YSc2Si4 in Immm by DFT-r2SCAN -> net magnetic moment 0.00 μB/atom